Calculated properties

CuZnGaS3 in Cm by HSEsol → volume per atom 18.7 Å³/atom
Cr12IrRh3 in Fm-3 by DFT (PBEsol) → volume per atom 12.0 Å³/atom